First-principles data

Task: estimate the vdW-DF3-opt2 result for TiTa2W2Mo4 (C2/m) (remark: doubtful: it includes the strain energy of another functional's geometry).
Answer: formation energy -0.14 eV per atom

Q: What does HSE06 give for the (100) surface of W2B3 (Imm2) (7.6 Å film)?
A: The calculated band gap is 0.00 eV.

Task: estimate the PET-OMAD-S (machine-learned potential) result for a neutral In-on-Ga antisite (next to 2 P and 2 Sb) in InGa2P2Sb (Cm) (36-atom cell, from the pure elements).
Answer: formation energy 0.45 eV

Task: estimate the r²SCAN+rVV10 result for a (001)-oriented surface of orthorhombic bismuth manganese trioxide (film 8.1 angstroms in thickness).
Answer: work function 4.55 eV

Q: What does r²SCAN+rVV10 give for In2TaNbO8 (P2) (remark: doubtful: it includes the strain energy of another functional's geometry)?
A: The energy of mixing from InTaO4 and InNbO4 in the P2/c structure is -0.191 meV/atom.

Q: What does r²SCAN+D3(BJ)-ATM give for a (010)-oriented surface of KCNSe (P2_1/c) (film 3.7 angstroms in thickness)?
A: The surface energy is 0.20 J/m².

Q: What does PBEsol give for a (110)-oriented surface of TaCo4Al5 (P4/mmm) (film 8.0 angstroms in thickness)?
A: The surface energy is 2.39 J/m².

Q: What does r2SCAN give for a neutral Zn vacancy defect (site 2 of 2) in HgZn2S3 (R3) (24-atom host supercell)?
A: The calculated widest gap near the Fermi level is 1.346 eV and the calculated gap between filled and empty levels is 0.000 eV.

Task: estimate the PBEsol result for a (11-20)-oriented surface of RuNi2Cu (P-6m2) (film 5.1 angstroms in thickness).
Answer: work function 4.62 eV

Task: estimate the PBEsol result for AgAlSeSO8 (Cm).
Answer: mean electronic relative permittivity 3.129 and long-wavelength refractive index (mean over directions) 1.769

Task: estimate the PBEsol result for Fe2PtPdGaSi (P4mm).
Answer: volume 13.2 Å³ per atom

Task: estimate the r2SCAN result for Ga replacing In in InSeS (P2_1/c) (sublattice concentration 1/8).
Answer: lattice constant a 5.446 Å, lattice constant b 8.635 Å, lattice constant c 6.646 Å, mean distance from the doped site to its 5 nearest neighbours 2.473 Å and change in volume per atom -1.942 %

Q: What does LDA give for HfZr2Se3Te2S (Cm) (remark: doubtful: it includes the strain energy of another functional's geometry)?
A: The formation energy is -1.22 eV per atom.

Q: What does PBEsol give for the (11-20) surface of HfTiPd4Al2 (P-6m2) (6.3 Å film)?
A: The surface energy is 1.95 J/m².

Q: What does PBEsol give for a (010)-oriented surface of Ba4SbI5 (C2/m) (film 10.1 angstroms in thickness)?
A: The ionization energy is 3.72 eV.

Task: estimate the HSE06 result for neutral antisite C on the N sublattice in a sheet of CuC4N2H4Cl2 (pure-element reservoirs, 26-atom supercell).
Answer: formation energy 1.34 eV